DFT results

HgBe₃F₆ in Cm, No. 8
functional: r²SCAN+rVV10
volume: 15.0 A^3/atom

Mg2VO3 in Immm, double counting: following, kelvin: 600
functional: r²SCAN+DMFT at 600 K, paramagnetic
paramagnetic DMFT band gap: 3.7 eV
maximum single-axis long-lived local moment of the paramagnetic phase from DMFT: 2.91 μ_B
maximum root-mean-square z component of the instantaneous local moment in DMFT: 2.98 μ_B

InSnSe₃ in R-3, No. 148
functional: HSE06
calculated electronic band gap: 0.72 eV

Li₃LuAt₆ in P312, No. 149
functional: r²SCAN+rVV10
E_f: -1.16 eV per atom